Computed values

Within r2SCAN meta-GGA, a Ga atom (bonded to 4 O at 1.80 to 1.90 Å) in am-InGaZnO4 (defect-free, quenched sample 2) (remark: such values missed their lab check; a learned potential made the glass) is found to have a C_Q (e²qQ/h) of ⁷¹Ga of 17.2 MHz and an EFG tensor asymmetry of 0.63.